r²SCAN+rVV10//rev-vdW-DF2 run on CH2CH2OH(ads) on Ru(0001) at a preadsorbed 1,5-COD coverage of 1.3 nm⁻², 1.59 nm² cell, cod: 1,5-cyclooctadiene (remark: the same calculation in rev-vdW-DF2 missed its lab check on clean surfaces; the clean surface's cell may differ in width) finished: adsorption energy difference from the bare surface (positive if weaker) = 0.27 eV
optB88-vdW//rev-vdW-DF2 run on Al(CH3)3 adsorbed on Mo(110) precovered with 5.3 I per nm², 1.12 nm² cell (remark: the same calculation in rev-vdW-DF2 missed its lab check on clean surfaces; an adsorbed state may be short-lived; it binds differently on the clean surface) finished: adsorption energy difference from the bare surface (positive if weaker) = 1.16 eV